Calculated properties

RPBE + transition-state theory with r2SCAN vibrations gives Re2Al (I4/mmm) (0.2 at.% Al-rich) (remark: the same calculation in r2SCAN missed its lab check on diffusion in compounds; a lower path may exist) a Arrhenius activation energy at 300 °C of the net-transport (not tracer) diffusivity of Re (in the basal plane) of 3.28 eV, a log10 of the net-transport (not tracer) diffusivity of Re in cm²/s at 100 °C (in the basal plane) of -47.6, a log10 of the net-transport (not tracer) diffusivity of Re in cm²/s at 300 °C (in the basal plane) of -32.2 and a log10 of the net-transport (not tracer) diffusivity of Re in cm²/s at 400 °C (in the basal plane) of -27.9.